Computed values

We ran r2SCAN on Ti6AuSb (Pm-3) and found that its density is 7.40 g/cc, its decomposition energy (negative if stable) is 1 meV per atom, its cohesive energy per atom is 4.67 eV/atom and its Fermi-level density of states is 0.73 per eV per atom.

We ran r2SCAN+rVV10 on orthorhombic Al1 In1 Te2 (Pmn2$_{1}$) and found that its density is 5.43 g/cc, its decomposition energy (negative if stable) is 88 meV per atom and its cohesive energy per atom is 3.21 eV/atom.

We ran r2SCAN on orthorhombic Nb2 O10 Ti1 U1 (Fddd) and found that its density is 5.50 g/cc, its decomposition energy (negative if stable) is -7 meV per atom and its cohesive energy per atom is 6.77 eV/atom.

When tetragonal Cl4 Ge1 I2 Pb2 (I4/mmm) is calculated with r2SCAN+rVV10, the density is 5.82 g/cc and the cohesive energy per atom is 3.03 eV/atom.

Experimentally, ReSi (P213) has a density of 13.08 g/cm³ (cubic). We ran r2SCAN on B20 rhenium monosilicide and found that its density is 13.13 g/cc, its cohesive energy per atom is 6.40 eV/atom and its Fermi-level density of states is 0.617 per eV per atom.

We ran r2SCAN+rVV10 on trigonal Ge2 O6 Zr1 (P$\bar{3}$1m) and found that its density is 5.91 g/cc, its decomposition energy (negative if stable) is 41 meV per atom and its cohesive energy per atom is 5.98 eV/atom.

When Hf3TiSn2B4 (P3m1) is calculated with PBEsol, the density is 10.33 g/cc and the Fermi-level density of states is 0.23 per eV per atom.

We ran r2SCAN on LiIrPtAl (R3m) and found that its density is 13.50 g/cc, its decomposition energy (negative if stable) is 66 meV per atom, its cohesive energy per atom is 5.30 eV/atom and its Fermi-level density of states is 0.25 per eV per atom.